Computed values

When the etch step (*O)2SiF2 + CF4(g) → (*O)SiF3 + *OCF3 (CF4 breaking the Si-O back bond; once the site has reacted with 1 HF) on α-cristobalite SiO2(101) with 4.9 F per nm² (1.63 nm² cell) is calculated with RPBE//r2SCAN+rVV10 (remark: not checked against measurements), the reactant adsorption energy (negative if bound) is 0.21 eV, the ΔE (separated reactants → product) is 1.47 eV and the reaction energy E_rxn of product formation at the best site located, referenced to infinitely separated reactants is 0.95 eV.
When the etch step (*Ge)2(*SiH)SiH + H2O2(g) → (*Ge)2SiH(OH) + *SiH(OH) (H2O2 breaking the Si-Si dimer bond; Ge in place of two of the site's Si neighbours) on (2×1)-reconstructed Si(100) carrying one H on every dimer atom (1.18 nm² supercell) is calculated with r2SCAN+rVV10 (remark: not checked against measurements), the adsorption energy before reaction (negative if bound) is -0.26 eV and the reaction energy ΔE = E(product) − E(separated reactants), most favorable site found is -5.33 eV.
When the ligand transfer F* + HBr → Br* + HF, which hands Br to the added Al atom (originally bonded to 5 F) on α-AlF₃(01-12) + 1 AlF₃ (1.92 nm² supercell) is calculated with ωB97M-V//r2SCAN+rVV10 (remark: not checked against measurements), the adsorption energy before reaction (negative if bound) is -0.84 eV, the reaction energy ΔE = E(separated products) − E(separated reactants) is 0.32 eV, the reaction energy from the separated reactants to the adsorbed products, before desorption is 0.09 eV and the ΔE_des of the gaseous product is 0.22 eV.
We ran r2SCAN+rVV10 on the reaction BH3(g) → BH2* + H* (dissociative adsorption) at the two atoms of one dimer (bare Ge and bare Ge) on clean Si(001)-2×1 capped by two atomic layers of Ge (2.36 nm² supercell) (remark: not checked against measurements) and found that its adsorption energy before reaction (negative if bound) is -1.43 eV and its reaction energy ΔE, separated reactants → product is -1.47 eV.